First-principles data

## AlAgSeS (I212121, orthorhombic)
r2SCAN+D4 results
net spin moment: 0.00 μB/atom